{"compound": "AlNbMoO7", "space_group": "Cm", "method": "r2SCAN+rVV10", "density [g/cm³]": 4.35, "energy above competing phases [meV/atom]": 112, "cohesive energy [eV/atom]": 6.25}